First-principles data

The band of the Hf-O stretch of OH bonded to Hf (the lower in wavenumber of 2 such; one mode per cell) at the reacting site after the step O-HfCl2(OH)* + H2O → O-HfCl(OH)2* + HCl (earlier: HfCl4 binds at O-H and loses Cl as HCl, then H2O replaces the grafted group's Cl with OH, releasing HCl) on α-cristobalite SiO2(101) with a single-silanol density of 4.9 nm⁻² (computational cell 1.6 nm² in area) was studied in r2SCAN+rVV10 (remark: not checked against measurements; the product may have lower forms), where its integrated IR absorption intensity per cell, polarised along the surface normal equals 0.8 km/mol.
Within PBEsol, the band of the symmetric Mo-F stretch of F bonded to Mo (mixed with the motion of the slab's own bonds; one mode per cell) at the reacting site after the step N-H* + MoF6 → N-MoF5* + HF on β-Si3N4(0001) surface terminated with 6.0 NH2 and 6.0 NH per nm² (computational cell 1.5 nm² in area) (remark: not checked against measurements; other bonds also changed, which the equation doesn't show; the product may have lower forms; less sure, as it couples to atoms that were held) is found to have an integrated IR absorption intensity per cell, polarised along the surface normal of 5.0 km/mol.
The band of the umbrella of GeH3 bonded to Ge (one mode per cell) at the reacting site after the step Ge2H6(g) → Ge2H5* + H* (at the two atoms of one dimer (bare Si and bare Si)) on (2×1) Si(001) with H termination everywhere else (computational cell 2.4 nm² in area) was studied in r2SCAN+rVV10 (remark: not checked against measurements; the product may have lower forms), where its integrated IR absorption intensity per cell, polarised along the surface normal equals 9.4 km/mol.